Within DFT-PBEsol, NiZn2Li3Na3O6 (P31m) is found to have a theoretical bandgap energy of 0.00 eV.
Within DFT-PBEsol, ordered ZnSe0.375Te0.625 (P3m1) is found to have a formation enthalpy of -0.47 eV/atom.
Within DFT-PBEsol, CaGeS2 (Fd-3m) is found to have an average electron effective mass of 0.33 mₑ.
Within vdW-DF-cx, AgCu (R-3m) (-1.5% uniaxial strain along [0001]) is found to have a volume of 14.2 A^3/atom.